Relaxed structures from a DFT study of SiH3 adsorbed on Si-terminated tetragonal MoSi2(112) precovered with 4.8 Cl per nm²

They can include metastable forms and reference structures, such as a clean host or a free molecule. Learned potentials proposed many of the starting structures, and made any amorphous part.

A slab (Cl6H3Mo24Si61), relaxed in rev-vdW-DF2 with the first 48 atoms held:
94
Lattice="12.8556 0 0 -3.222 9.6417 0 0 0 25" pbc="T T F"
Si 3.178 3.18 6
Si 9.606 3.18 6
Si -0.039 6.394 6
Si 6.389 6.394 6
Si 3.172 9.608 6
Si 9.6 9.608 6
Si 5.609 2.397 6.673
Si 12.036 2.397 6.673
Si 2.392 5.611 6.673
Si 8.82 5.611 6.673
Si -0.825 8.825 6.673
Si 5.603 8.825 6.673
Mo 1.581 1.583 7.321
Mo 8.009 1.583 7.321
Mo 4.793 4.797 7.321
Mo 11.22 4.797 7.321
Mo 1.576 8.011 7.321
Mo 8.004 8.011 7.321
Si 3.982 0.769 7.968
Si 10.41 0.769 7.968
Si 0.765 3.983 7.968
Si 7.193 3.983 7.968
Si 3.977 7.197 7.968
Si 10.404 7.197 7.968
Si 3.196 3.199 8.641
Si 9.624 3.199 8.641
Si -0.02 6.413 8.641
Si 6.407 6.413 8.641
Si 3.191 9.627 8.641
Si 9.619 9.627 8.641
Mo 5.597 2.385 9.289
Mo 12.024 2.385 9.289
Mo 2.38 5.599 9.289
Mo 8.808 5.599 9.289
Mo -0.836 8.813 9.289
Mo 5.591 8.813 9.289
Si 1.57 1.571 9.937
Si 7.997 1.571 9.937
Si 4.781 4.785 9.937
Si 11.209 4.785 9.937
Si 1.564 7.999 9.937
Si 7.992 7.999 9.937
Si 4 0.787 10.609
Si 10.428 0.787 10.609
Si 0.784 4.001 10.609
Si 7.212 4.001 10.609
Si 3.995 7.215 10.609
Si 10.423 7.215 10.609
Mo 3.193 3.195 11.247
Mo -0.026 6.413 11.25
Mo 6.401 6.405 11.245
Mo 9.626 9.621 11.246
Mo 9.615 3.198 11.268
Mo 3.194 9.623 11.251
Si 2.399 5.613 11.849
Si 5.616 2.386 11.867
Si 12.037 2.418 11.856
Si -0.824 8.824 11.863
Si 5.613 8.828 11.88
Si 8.818 5.604 12.005
Si 1.594 1.578 12.73
Si 11.231 4.818 12.709
Si 8.004 8.002 12.731
Si 8.022 1.574 12.775
Si 4.772 4.792 12.762
Si 1.579 8.006 12.754
Mo 4.015 0.792 13.124
Mo 10.447 0.789 13.123
Mo 0.803 4.005 13.128
Mo 3.991 7.215 13.121
Mo 7.176 3.997 13.165
Mo -2.375 7.269 13.177
Si 9.741 3.119 13.839
Si 3.161 3.166 13.832
Si -0.008 6.363 13.822
Si 6.365 6.412 13.827
Si 3.179 9.592 13.839
Si 9.611 9.591 13.802
Si -0.569 2.281 14.464
Si 5.589 2.462 14.481
Si 2.441 5.648 14.454
Si -0.651 8.827 14.462
Si 5.66 8.804 14.465
Si 8.393 4.686 15.132
Cl 9.647 6.45 15.451
Cl 2.471 5.647 16.548
Cl -0.671 2.317 16.558
Cl 5.402 2.311 16.564
Cl -0.724 8.802 16.554
Si 5.843 8.964 16.813
Cl 8.267 4.16 17.121
H 8.701 0.716 17.209
H 7.268 8.687 17.167
H 4.941 7.976 17.476

A slab (Cl6H3Mo24Si61), relaxed in rev-vdW-DF2 with the first 48 atoms held:
94
Lattice="12.8556 0 0 -3.222 9.6417 0 0 0 25" pbc="T T F"
Si 3.178 3.18 6
Si 9.606 3.18 6
Si -0.039 6.394 6
Si 6.389 6.394 6
Si 3.172 9.608 6
Si 9.6 9.608 6
Si 5.609 2.397 6.673
Si 12.036 2.397 6.673
Si 2.392 5.611 6.673
Si 8.82 5.611 6.673
Si -0.825 8.825 6.673
Si 5.603 8.825 6.673
Mo 1.581 1.583 7.321
Mo 8.009 1.583 7.321
Mo 4.793 4.797 7.321
Mo 11.22 4.797 7.321
Mo 1.576 8.011 7.321
Mo 8.004 8.011 7.321
Si 3.982 0.769 7.968
Si 10.41 0.769 7.968
Si 0.765 3.983 7.968
Si 7.193 3.983 7.968
Si 3.977 7.197 7.968
Si 10.404 7.197 7.968
Si 3.196 3.199 8.641
Si 9.624 3.199 8.641
Si -0.02 6.413 8.641
Si 6.407 6.413 8.641
Si 3.191 9.627 8.641
Si 9.619 9.627 8.641
Mo 5.597 2.385 9.289
Mo 12.024 2.385 9.289
Mo 2.38 5.599 9.289
Mo 8.808 5.599 9.289
Mo -0.836 8.813 9.289
Mo 5.591 8.813 9.289
Si 1.57 1.571 9.937
Si 7.997 1.571 9.937
Si 4.781 4.785 9.937
Si 11.209 4.785 9.937
Si 1.564 7.999 9.937
Si 7.992 7.999 9.937
Si 4 0.787 10.609
Si 10.428 0.787 10.609
Si 0.784 4.001 10.609
Si 7.212 4.001 10.609
Si 3.995 7.215 10.609
Si 10.423 7.215 10.609
Mo 9.622 3.191 11.245
Mo -0.016 6.406 11.248
Mo 3.187 9.624 11.248
Mo 3.192 3.2 11.252
Mo 6.409 6.411 11.251
Mo 9.608 9.624 11.268
Si 5.616 2.4 11.875
Si 2.394 5.609 11.862
Si 8.83 5.618 11.854
Si -0.823 8.846 11.854
Si 5.604 8.82 11.867
Si 12.037 2.387 12.004
Si 1.595 1.605 12.714
Si 11.228 4.78 12.727
Si 1.585 8.007 12.738
Si 7.987 1.582 12.764
Si 4.8 4.79 12.751
Si 8.013 8.001 12.772
Mo 4.014 0.785 13.122
Mo 7.217 4.011 13.116
Mo 4.003 7.224 13.124
Mo 10.438 7.213 13.126
Mo 10.397 0.779 13.166
Mo 0.845 4.056 13.18
Si 3.222 3.149 13.828
Si 9.59 3.184 13.823
Si -0.036 6.38 13.804
Si 6.389 6.373 13.837
Si -3.121 9.547 13.837
Si 3.16 9.603 13.836
Si 8.918 5.583 14.447
Si 5.661 2.415 14.474
Si 2.539 5.638 14.461
Si -0.594 8.716 14.466
Si 5.632 8.835 14.482
Si 11.603 1.476 15.136
Cl 0.011 3.233 15.452
Cl 8.924 5.628 16.544
Cl 2.468 5.612 16.557
Cl 5.43 8.69 16.566
Cl -0.66 8.772 16.56
Si 5.849 2.545 16.823
Cl 11.481 0.943 17.119
H 7.275 2.256 17.163
H 5.504 3.943 17.219
H 4.941 1.569 17.495

A slab (Cl6H3Mo24Si61), relaxed in rev-vdW-DF2 with the first 48 atoms held:
94
Lattice="12.8556 0 0 -3.222 9.6417 0 0 0 25" pbc="T T F"
Si 3.178 3.18 6
Si 9.606 3.18 6
Si -0.039 6.394 6
Si 6.389 6.394 6
Si 3.172 9.608 6
Si 9.6 9.608 6
Si 5.609 2.397 6.673
Si 12.036 2.397 6.673
Si 2.392 5.611 6.673
Si 8.82 5.611 6.673
Si -0.825 8.825 6.673
Si 5.603 8.825 6.673
Mo 1.581 1.583 7.321
Mo 8.009 1.583 7.321
Mo 4.793 4.797 7.321
Mo 11.22 4.797 7.321
Mo 1.576 8.011 7.321
Mo 8.004 8.011 7.321
Si 3.982 0.769 7.968
Si 10.41 0.769 7.968
Si 0.765 3.983 7.968
Si 7.193 3.983 7.968
Si 3.977 7.197 7.968
Si 10.404 7.197 7.968
Si 3.196 3.199 8.641
Si 9.624 3.199 8.641
Si -0.02 6.413 8.641
Si 6.407 6.413 8.641
Si 3.191 9.627 8.641
Si 9.619 9.627 8.641
Mo 5.597 2.385 9.289
Mo 12.024 2.385 9.289
Mo 2.38 5.599 9.289
Mo 8.808 5.599 9.289
Mo -0.836 8.813 9.289
Mo 5.591 8.813 9.289
Si 1.57 1.571 9.937
Si 7.997 1.571 9.937
Si 4.781 4.785 9.937
Si 11.209 4.785 9.937
Si 1.564 7.999 9.937
Si 7.992 7.999 9.937
Si 4 0.787 10.609
Si 10.428 0.787 10.609
Si 0.784 4.001 10.609
Si 7.212 4.001 10.609
Si 3.995 7.215 10.609
Si 10.423 7.215 10.609
Mo -0.021 6.415 11.244
Mo 6.401 6.407 11.227
Mo 3.203 3.197 11.253
Mo 9.63 3.176 11.252
Mo 3.196 9.624 11.251
Mo 9.599 9.629 11.266
Si 5.576 8.836 11.846
Si 5.62 2.405 11.873
Si 12.037 2.408 11.856
Si 2.403 5.609 11.861
Si 8.791 5.627 11.879
Si -0.811 8.829 11.858
Si 4.824 4.827 12.693
Si 8.05 7.968 12.687
Si 1.602 1.579 12.772
Si 7.996 1.561 12.785
Si 11.228 4.782 12.761
Si 1.57 7.997 12.756
Mo 4.013 0.791 13.125
Mo 0.804 4.014 13.115
Mo 7.238 4.012 13.147
Mo -2.408 7.223 13.132
Mo 3.984 7.214 13.138
Mo 10.465 0.804 13.257
Si 3.211 3.179 13.841
Si 9.619 3.153 13.808
Si -0.037 6.368 13.832
Si 9.656 9.556 13.846
Si 3.163 9.548 13.858
Si 5.981 8.401 14.204
Si -0.531 2.329 14.432
Si 6.208 6.03 14.378
Si 5.745 2.325 14.475
Si 9.091 5.496 14.474
Si 2.41 5.647 14.477
Si -0.684 8.813 14.474
Si 10.09 0.445 15.77
H 5.845 8.746 15.85
Cl 5.75 5.808 16.426
Cl -0.653 2.477 16.542
H 9.148 1.275 16.577
Cl 5.771 2.218 16.565
Cl 9.255 5.485 16.558
Cl 2.228 5.645 16.559
Cl -0.712 8.815 16.563
H 7.876 9.381 16.613

A slab (Cl6Mo24Si60), relaxed in rev-vdW-DF2 with the first 48 atoms held:
90
Lattice="12.8556 0 0 -3.222 9.6417 0 0 0 25" pbc="T T F"
Si 3.178 3.18 6
Si 9.606 3.18 6
Si -0.039 6.394 6
Si 6.389 6.394 6
Si 3.172 9.608 6
Si 9.6 9.608 6
Si 5.609 2.397 6.673
Si 12.036 2.397 6.673
Si 2.392 5.611 6.673
Si 8.82 5.611 6.673
Si -0.825 8.825 6.673
Si 5.603 8.825 6.673
Mo 1.581 1.583 7.321
Mo 8.009 1.583 7.321
Mo 4.793 4.797 7.321
Mo 11.22 4.797 7.321
Mo 1.576 8.011 7.321
Mo 8.004 8.011 7.321
Si 3.982 0.769 7.968
Si 10.41 0.769 7.968
Si 0.765 3.983 7.968
Si 7.193 3.983 7.968
Si 3.977 7.197 7.968
Si 10.404 7.197 7.968
Si 3.196 3.199 8.641
Si 9.624 3.199 8.641
Si -0.02 6.413 8.641
Si 6.407 6.413 8.641
Si 3.191 9.627 8.641
Si 9.619 9.627 8.641
Mo 5.597 2.385 9.289
Mo 12.024 2.385 9.289
Mo 2.38 5.599 9.289
Mo 8.808 5.599 9.289
Mo -0.836 8.813 9.289
Mo 5.591 8.813 9.289
Si 1.57 1.571 9.937
Si 7.997 1.571 9.937
Si 4.781 4.785 9.937
Si 11.209 4.785 9.937
Si 1.564 7.999 9.937
Si 7.992 7.999 9.937
Si 4 0.787 10.609
Si 10.428 0.787 10.609
Si 0.784 4.001 10.609
Si 7.212 4.001 10.609
Si 3.995 7.215 10.609
Si 10.423 7.215 10.609
Mo 3.192 3.197 11.248
Mo 6.397 6.402 11.238
Mo 9.616 9.621 11.25
Mo 9.616 3.189 11.267
Mo -0.026 6.413 11.251
Mo 3.192 9.62 11.253
Si 2.402 5.615 11.848
Si 5.622 8.823 11.847
Si 5.61 2.391 11.867
Si 12.038 2.417 11.854
Si -0.823 8.824 11.859
Si 8.818 5.605 11.997
Si 1.587 1.576 12.745
Si 8.012 1.587 12.741
Si 11.232 4.819 12.715
Si 8.008 7.983 12.735
Si 4.781 4.798 12.763
Si 1.579 8.004 12.757
Mo 4.009 0.794 13.122
Mo 0.803 4.006 13.126
Mo 4.003 7.223 13.142
Mo 10.45 0.794 13.154
Mo 7.182 3.996 13.158
Mo -2.374 7.271 13.178
Si 9.749 3.134 13.836
Si 3.166 3.168 13.831
Si -0.008 6.369 13.824
Si 6.405 6.404 13.837
Si 3.145 9.622 13.844
Si 9.618 9.594 13.805
Si 5.624 8.875 14.306
Si 2.438 5.64 14.448
Si -0.55 2.281 14.471
Si 5.586 2.478 14.481
Si -0.67 8.84 14.46
Si 8.414 4.684 15.128
Cl 9.662 6.447 15.454
Cl 2.48 5.649 16.54
Cl -0.614 2.334 16.56
Cl 5.391 2.334 16.561
Cl -0.725 8.813 16.551
Cl 8.283 4.139 17.108
